First-principles data

aqueous cleavage of the Si-O bond of Si(CH=CH2)(CH3)2-OSiH3 (a cluster model of a silylated oxide or low-k film) by water, 3 further explicit waters, in pure water, an alternative to the lowest path found, associative path
functional: PBE0-D3(BJ)/SMD//B3LYP-D4
remark: this method missed its lab check
Gibbs energy of activation at 25 °C taken as the largest increase from the reactants or any preceding minimum: 137.5 kJ mol⁻¹

aqueous SiH2(GeH3)-GeH3 + OH⁻ reaction (Si–Ge cleavage, SiGe cluster model), 6 further explicit waters, etchant at 1 mol/L, an alternative to the lowest path found, direct path with no adduct
functional: PBE0-D3(BJ)/SMD//B3LYP-D4
remark: this method missed its lab check; ωB97M-V's barriers for Ge and SiGe are far above those from measured etch rates
Gibbs energy of activation at 25 °C taken as the largest increase from the reactants or any preceding minimum: 58.7 kJ mol⁻¹

Sc-O hydrolysis step in acidic wet etching of Sc2O3 (modeled by the Sc(OH)2(H2O)-OSc(OH)2(H2O) cluster) with aqueous H3O⁺, 3 further explicit waters, etchant at 1 mol/L, hydrolysis
functional: PBE0-D3(BJ)/SMD//B3LYP-D4
remark: this method missed its lab check; the metal has fewer neighbors than in many solids, so may react far more easily than its film; the metal may hold too few waters; ωB97M-V's barriers on metals are below measured ones; forms with a further bridge, which can be much lower, were left out
Gibbs energy of activation at 25 °C taken as the largest increase from the reactants or any preceding minimum: 40.9 kJ mol⁻¹
log10 of the per-bond transition state theory rate in s⁻¹ at 25 °C in 1 M etchant: 5.6

H3O⁺ attack on SiHF2-SiH3 (a molecular model of silicon) in water with hydrolysis of the Si–Si bond, 3 further explicit waters, etchant at 1 mol/L, associative path
functional: ωB97M-V/SMD//B3LYP-D4
remark: this method missed its lab check; probably too high, as the hydronium must stay beside the bond
Gibbs energy of activation at 25 °C taken as the largest increase from the reactants or any preceding minimum: 150.7 kJ mol⁻¹
log10 of the per-bond transition state theory rate in s⁻¹ at 25 °C in 1 M etchant: -13.6
log_10 of the second-order transition-state theory rate constant per bond in M⁻¹ s⁻¹ (25 °C, dilute limit): -13.6

breaking of the Si-N bond by F⁻(aq) in silicon nitride modeled as the cluster Si(NHSiH3)F2-NHSiH3, 3 further explicit waters, etchant at 1 mol/L, an alternative to the lowest path found, associative path
functional: ωB97M-V/SMD//B3LYP-D4
remark: this method missed its lab check; ωB97M-V's Si-N barriers are far below those from measured etch rates
Gibbs energy of activation at 25 °C taken as the largest increase from the reactants or any preceding minimum: 63.3 kJ mol⁻¹

Ge-N cleavage by aqueous OH⁻ etchant on surface-oxidized Ge nitride (surface cluster model GeF3-NH2), 3 further explicit waters, etchant at 1 mol/L, an alternative to the lowest path found, associative path
functional: ωB97M-V/SMD//B3LYP-D4
remark: this method missed its lab check
Gibbs energy of activation at 25 °C taken as the largest increase from the reactants or any preceding minimum: 45.6 kJ mol⁻¹

aqueous cleavage of the Ge-Ge bond of Ge(OH)2-Ge on an edge of a ten-atom cage cut from germanium and capped with H, as on a (100) face (a cluster model of germanium) by HF2⁻, 3 further explicit waters, etchant at 1 mol/L, associative path
functional: LC-ωPBE-D3(BJ)/SMD//B3LYP-D4
remark: this method missed its lab check; ωB97M-V's barriers for Ge and SiGe are far above those from measured etch rates
Gibbs energy of activation at 25 °C taken as the largest increase from the reactants or any preceding minimum: 132.7 kJ mol⁻¹
log10 of the per-bond transition state theory rate in s⁻¹ at 25 °C in 1 M etchant: -10.5

H3PO4-mediated Ge–O bond scission in the GeO2 model cluster Ge(OH)3-OGe(OH)3 in water, 2 further explicit waters, etchant at 1 mol/L, an alternative to the lowest path found, associative path
functional: LC-ωPBE-D3(BJ)/SMD//B3LYP-D4
remark: this method missed its lab check
Gibbs energy of activation at 25 °C taken as the largest increase from the reactants or any preceding minimum: 38.2 kJ mol⁻¹

aqueous-phase hydrolysis of the Si-Ge linkage by water in the SiH2(GeH3)-GeH3 cluster representing SiGe, 1 further explicit water, in pure water, direct path with no adduct
functional: DLPNO-CCSD(T)/CBS//B3LYP-D4 plus ωB97M-V/SMD solvation
remark: this method missed its lab check; ωB97M-V's barriers for Ge and SiGe are far above those from measured etch rates
Gibbs energy of activation at 25 °C taken as the largest increase from the reactants or any preceding minimum: 153.9 kJ mol⁻¹
common logarithm of the transition-state theory (TST) rate per bond per second in pure water at 25 °C: -14.2

aqueous OH⁻ etching of the Si-O bond of Si(OH)3-OH, 2 further explicit waters, etchant at 1 mol/L, associative path
functional: PBE0-D3(BJ)/SMD//B3LYP-D4
remark: this method missed its lab check
Gibbs energy of activation at 25 °C taken as the largest increase from the reactants or any preceding minimum: 50.8 kJ mol⁻¹
log10 of the per-bond transition state theory rate in s⁻¹ at 25 °C in 1 M etchant: 3.9

aqueous cleavage of the Si-H bond of Si(OH)-H on an edge of a ten-atom cage cut from silicon and capped with H, as on a (100) face (a cluster model of silicon) by OH⁻ with N(CH3)4⁺, 3 further explicit waters, etchant at 1 mol/L, its parts already together, associative path
functional: ωB97M-V/C-PCM//B3LYP-D4
remark: this method missed its lab check
Gibbs energy of activation at 25 °C taken as the largest increase from the reactants or any preceding minimum: 50.8 kJ mol⁻¹
log₁₀(k_TST/s⁻¹) per bond (25 °C, [preassociated etchant] = 1 M): 3.9

aqueous oxidation of the Ge-Si bond of GeH2-Si on an edge of a ten-atom cage cut from silicon and capped with H, as on a (100) face, with Si elsewhere (a cluster model of SiGe) by peracetic acid, 3 further explicit waters, etchant at 1 mol/L, an alternative to the lowest path found, one-step oxidation
functional: r2SCAN-D4/SMD//B3LYP-D4
remark: this method missed its lab check; ωB97M-V's barriers for Ge and SiGe are far above those from measured etch rates
Gibbs energy of activation at 25 °C taken as the largest increase from the reactants or any preceding minimum: 77.9 kJ mol⁻¹

Si–O cleavage reaction Si(OSiH3)(CH3)2–OSiH3 + HF + H3PO4 in water (cluster model of low-k OSG), 3 further explicit waters, etchant at 1 mol/L, its parts already together, an alternative to the lowest path found, direct path with no adduct
functional: r2SCAN-D4/SMD//B3LYP-D4
remark: this method missed its lab check
Gibbs energy of activation at 25 °C taken as the largest increase from the reactants or any preceding minimum: 82.2 kJ mol⁻¹

the aqueous cleavage of the Si-O bond of Si(OSiH3)2(OH)-OH (a cluster model of SiO2) by HF with H3PO4, 3 further explicit waters, etchant at 1 mol/L, its parts already together, associative path
functional: r2SCAN-D4/SMD//B3LYP-D4
remark: this method missed its lab check
Gibbs energy of activation at 25 °C taken as the largest increase from the reactants or any preceding minimum: 49.5 kJ mol⁻¹
log₁₀(k_TST/s⁻¹) per bond (25 °C, [preassociated etchant] = 1 M): 4.1

Si-N cleavage reaction in silicon nitride wet etching by aqueous HF2⁻ (model cluster Si(NH2)2(OH)-NHSiH3), 1 further explicit water, etchant at 1 mol/L, associative path
functional: DLPNO-CCSD(T)/CBS//B3LYP-D4 plus ωB97M-V/SMD solvation
remark: this method missed its lab check; probably overstates the barrier, as another protonated group would leave first; with so few waters the barrier may be far off; ωB97M-V's Si-N barriers are far below those from measured etch rates
Gibbs energy of activation at 25 °C taken as the largest increase from the reactants or any preceding minimum: 72.1 kJ mol⁻¹
log10 of the per-bond transition state theory rate in s⁻¹ at 25 °C in 1 M etchant: 0.2

aqueous cleavage of the Sb-O bond of Sb(OH)2-OSb(OH)2 (a cluster model of the native oxide of a III-V compound of Sb) by acid hydrolysis with H3O⁺, 3 further explicit waters, etchant at 1 mol/L, associative path
functional: ωB97M-V/C-PCM//B3LYP-D4
remark: this method missed its lab check; probably too high, as the hydronium must stay beside the bond
Gibbs energy of activation at 25 °C taken as the largest increase from the reactants or any preceding minimum: 42.0 kJ mol⁻¹
log10 of the per-bond transition state theory rate in s⁻¹ at 25 °C in 1 M etchant: 5.4

Mo-N scission by H3PO4 at an oxidized Mo nitride surface (aqueous, cluster model MoO2(OH)-NHMoO2OH), 3 further explicit waters, etchant at 1 mol/L, a path on which the metal first binds the new group
functional: ωB97M-V/C-PCM//B3LYP-D4
remark: this method missed its lab check; rough, as its top isn't a saddle; the metal has fewer neighbors than in many solids, so may react far more easily than its film; the metal may hold too few waters; ωB97M-V's barriers on metals are below measured ones; forms with a further bridge, which can be much lower, were left out
Gibbs energy of activation at 25 °C taken as the largest increase from the reactants or any preceding minimum: 33.5 kJ mol⁻¹
log10 of the per-bond transition state theory rate in s⁻¹ at 25 °C in 1 M etchant: 6.9

the aqueous cleavage of the W-O bond of WO2(OH)-OWO2OH (a cluster model of WO3) by H2O2 (keeping its O-O bond), 3 further explicit waters, etchant at 1 mol/L, an alternative to the lowest path found, a path on which the metal first binds the new group
functional: r2SCAN-D4/SMD//B3LYP-D4
remark: this method missed its lab check; the metal has fewer neighbors than in many solids, so may react far more easily than its film; the metal may hold too few waters; ωB97M-V's barriers on metals are below measured ones; forms with a further bridge, which can be much lower, were left out
Gibbs energy of activation at 25 °C taken as the largest increase from the reactants or any preceding minimum: 71.7 kJ mol⁻¹

aqueous cleavage of the Si-C bond of SiH-CH2 at a corner of the cage Si4(CH2)6, whose other corners bear H (a cluster model of SiC) by water, 3 further explicit waters, in pure water, an alternative to the lowest path found, direct path with no adduct
functional: ωB97M-V/SMD//B3LYP-D4
remark: this method missed its lab check
Gibbs energy of activation at 25 °C taken as the largest increase from the reactants or any preceding minimum: 229.0 kJ mol⁻¹

the aqueous oxidation of the Si-Sb bond of SiH2(OH)-SbH2 (a cluster model of antimony-doped silicon) by H2O2 with HCl, 3 further explicit waters, etchant at 1 mol/L, its parts already together, an alternative to the lowest path found, multistep oxidation
functional: LC-ωPBE-D3(BJ)/SMD//B3LYP-D4
remark: this method missed its lab check; rough, as a constrained structure stands in for a saddle
Gibbs energy of activation at 25 °C taken as the largest increase from the reactants or any preceding minimum: 113.7 kJ mol⁻¹

Ga–Sb bond oxidation in Ga(OH)2(H2O)-SbH2 (GaSb cluster model) by aqueous Br2, 3 further explicit waters, etchant at 1 mol/L, an alternative to the lowest path found, one-step oxidation
functional: r2SCAN-D4/SMD//B3LYP-D4
remark: this method missed its lab check; the metal has fewer neighbors than in many solids, so may react far more easily than its film; the metal may hold too few waters; ωB97M-V's barriers on metals are below measured ones
Gibbs energy of activation at 25 °C taken as the largest increase from the reactants or any preceding minimum: 0.0 kJ mol⁻¹

aqueous cleavage of the Si-Si bond of SiH2-SiH2 in the ring SiH2(SiH2)4 (a cluster model of amorphous silicon) by HF, 3 further explicit waters, etchant at 1 mol/L, direct path with no adduct
functional: ωB97M-V/SMD//B3LYP-D4
remark: this method missed its lab check
Gibbs energy of activation at 25 °C taken as the largest increase from the reactants or any preceding minimum: 103.5 kJ mol⁻¹
log10 of the per-bond transition state theory rate in s⁻¹ at 25 °C in 1 M etchant: -5.3
log_10 of the second-order transition-state theory rate constant per bond in M⁻¹ s⁻¹ (25 °C, dilute limit): -5.3

Si(SiH3)(OH)2-SiH3 + HO2⁻ reaction in water (Si–Si bond oxidation, silicon cluster model), 1 further explicit water, etchant at 1 mol/L, multistep oxidation
functional: r2SCAN-D4/SMD//B3LYP-D4
remark: this method missed its lab check; rough, as its top isn't a saddle; with so few waters the barrier may be far off
Gibbs energy of activation at 25 °C taken as the largest increase from the reactants or any preceding minimum: 27.3 kJ mol⁻¹
log10 of the per-bond transition state theory rate in s⁻¹ at 25 °C in 1 M etchant: 8.0

aqueous Ge–H oxidation of germanium, modeled as a Ge(GeH3)3-H cluster, with H2SO5 as the oxidant, 3 further explicit waters, etchant at 1 mol/L, its parts already together, one-step oxidation
functional: r2SCAN-D4/SMD//B3LYP-D4
remark: this method missed its lab check; B3LYP-D4 and ωB97M-V disagree, so the saddle may be misplaced; ωB97M-V's barriers for Ge and SiGe are far above those from measured etch rates
Gibbs energy of activation at 25 °C taken as the largest increase from the reactants or any preceding minimum: 55.2 kJ mol⁻¹
log₁₀(k_TST/s⁻¹) per bond (25 °C, [preassociated etchant] = 1 M): 3.1